SrCaRh2O2 (Pmmm), 2 + 2 superlattice by TM → average DOS within approximately ±0.4 eV of the Fermi level 0.657 states/eV per atom
orthorhombic ordered Ta0.5Nb0.5VCr (Imm2), 1 + 1 superlattice by revTPSS → average DOS within approximately ±0.4 eV of the Fermi level 0.606 states/eV per atom
hexagonal AlMgB4 (P6/mmm), 2 + 2 superlattice by DFT (r2SCAN) → average DOS within approximately ±0.4 eV of the Fermi level 0.098 states/eV per atom
CaLaTeSe (P4/mmm), 3 + 3 superlattice by r²SCAN+SOC → average DOS within approximately ±0.4 eV of the Fermi level 0.387 states/eV per atom
Nd2CdHg (P4/mmm), 1 + 1 superlattice by MVS → average DOS within approximately ±0.4 eV of the Fermi level 2.684 states/eV per atom, spin polarisation in the vicinity of the Fermi level 77.67 %, largest atomic spin magnetic moment 3.462 μ_B
rhombohedral Sn2Nb3Hf3 (R32), 1 + 1 superlattice by hybrid DFT (HSE06) → average DOS within approximately ±0.4 eV of the Fermi level 0.895 states/eV per atom
cubic AgYLi2 (F-43m) by DFT (LDA) → average DOS within approximately ±0.4 eV of the Fermi level 0.952 states/eV per atom
orthorhombic Ag3Cu2Zr (Imm2) by MS-PBEl → average DOS within approximately ±0.4 eV of the Fermi level 0.481 states/eV per atom